CaClI in C2/m by rVV10 => lowest q = 0 optical phonon frequency ν_opt (minus sign if imaginary) 40.85 1/cm
Ti6PtGa in Pm-3 by rSCAN => DOS within ~0.2 eV of EF 1.152 states/eV per atom
Cs2CdS2 in Ibam by r2SCAN+D3(BJ)-ATM => volume 35 Å³/atom
BaMg2P2O8 in R-3 by evGW@r2SCAN => calculated smallest direct gap 9.197 eV
SrSn4Se5 in Immm, -3% uniaxial strain along [010] by GGA-PBEsol => lowest q = 0 optical phonon frequency ν_opt (minus sign if imaginary) 39.32 1/cm
MgSiAs2 in Pna21 by rMS-RPBEl => orientationally averaged effective hole mass (harmonic average) 0.336 mₑ
LiAg2BiCl6 in R3 by GGA-PBEsol (remark: without LO-TO splitting) => highest phonon wavenumber at q = 0 (without LO–TO splitting) 250 1/cm
Sc3Pd2Ni in P4/mmm by GGA-PBEsol (remark: without LO-TO splitting) => highest phonon wavenumber at q = 0 (without LO–TO splitting) 248 1/cm
SnC5Si2 in Amm2 by MACE-MPA-0 (machine-learned potential) => B0 81 GPa
In3GaP2As2 in Amm2, shear strain of +1.12% between the [100] and [010] directions by r2SCAN-L => E_strained − E_unstrained 0.220 meV atom⁻¹, shear stress σs 0.235 GPa
Li7O2I3 in I4/mmm by GGA-PBEsol => volumetric mass density 3.946 g/cm³, mean nearest-neighbour distance 2.197 angstrom, cell parameter a 4.080 angstrom, unit cell dimension c 23.33 angstrom, mean first-shell distance at the I site 2.983 angstrom
BeZnGe2Sb3P in P1 by HSE (remark: doubtful) => me* 0.19 mₑ
SiGe in R-3m by PBEsol on HSE06 bands+SOC (remark: doubtful) => isotropically averaged hole mobility (T = 300 K) 3622 cm²/(V s), hole drift mobility μp (⊥ c, T = 300 K) 4963 cm²/(V s), hole mobility parallel to c at room temperature 940.8 cm²/(V s), average hole mobility in the strained plane at room temperature 4963 cm²/(V s), μh (300 K, perpendicular to the strained plane) 940.8 cm²/(V s)
Rb4HCl2Br in P2/m, -0.5% uniaxial strain along [100] by GGA-PBEsol => E_strained − E_unstrained 0.042 meV atom⁻¹, uniaxial stress (tension positive) -0.077 GPa
In3AlP2 in Ibam, keeping the Na3AlP2 lattice by r²SCAN => mean nearest-neighbour distance 2.618 angstrom, mean first-shell distance at the In site 3.110 angstrom
Zr3PdZn2 in P4/mmm by WC (remark: doubtful: it includes the strain energy of another functional's geometry) => formation enthalpy -0.4 eV per atom
InGaB2P3Sb in Cm by GGA-PBEsol => formation enthalpy 0.0 eV per atom
In5GaN6 in P2/m by MACE-MPA-0 (machine-learned potential) => B0 175 GPa
MgAs2 in I4_122, at p = 3 GPa by r²SCAN => cell parameter a 7.744 angstrom, unit cell dimension c 4.539 angstrom, volumetric mass density 4.249 g/cm³, mean nearest-neighbour distance 2.504 angstrom, min. As–1NN distance 2.452 angstrom, longest As bond length in the first coordination shell 2.609 angstrom
NaAlAsH in P6_3mc by PET-OMAD-S (machine-learned potential) => volume 19 Å³/atom
EuRhSi in P4/nmm by GGA-PBEsol => c13 42.29 GPa, c33 84.51 GPa, c44 38.59 GPa, maximum local spin moment 6.816 Bohr magnetons, isotropic Poisson ratio (VRH) 0.232, polycrystalline longitudinal sound velocity 4.202 km/s
RbLiHgTe2 in Cmme by PBEsol+D3(BJ) (remark: doubtful: it includes the strain energy of another functional's geometry) => formation enthalpy -0.6 eV per atom
CdHgZn2Se4 in Cm, uniaxially strained by +2% along [100] by HLE17 => calculated VBM–CBM gap 1.1 eV
CaSnO3 in R-3, -2% uniaxial strain along [11-20] by rigid-ion Morse (force field) (remark: without LO-TO splitting) => highest phonon wavenumber at q = 0 (without LO–TO splitting) 740 1/cm
Ta4ZnGeC2 in P-6m2 by GGA-PBEsol => lowest q = 0 optical phonon frequency ν_opt (minus sign if imaginary) 64.03 1/cm, ρph(300 K) in the ab plane 48.23 μΩ·cm, c-axis ρe-ph at room temperature 68.87 μΩ·cm, electron-phonon coupling constant λ 0.656, electron mean free path (EMFP) at room temperature 4.093 nm
Ge2STeSe2 in Cm by HSE06+D3(BJ) => formation enthalpy -0.2 eV per atom
L12 CrNi3 in Pm-3m by v2-sregTM => DOS within ~0.4 eV of EF 1.199 states/eV per atom, spin polarization ratio near the Fermi energy 55.20 %, maximum local spin moment 2.345 Bohr magnetons
MgMnCr4Se8 in F-43m by LDA => net spin moment 1.2 μB/atom
Sb3Al2N5 in I-4m2 by SCAN => DOS within ~0.2 eV of EF 0.233 states/eV per atom
TiSTe in P-6m2, at 3 GPa by rVV10 => net spin moment 0.0 μB/atom
BaHgF4 in P4/mmm by BLYP => orientationally averaged effective hole mass (harmonic average) 2.165 mₑ, c11 116.2 GPa, c12 67.49 GPa, c13 60.89 GPa, c33 129.6 GPa
PtRuAl2 in Fm-3m, keeping the PtNiAl2 lattice by r²SCAN => calculated VBM–CBM gap 0.0 eV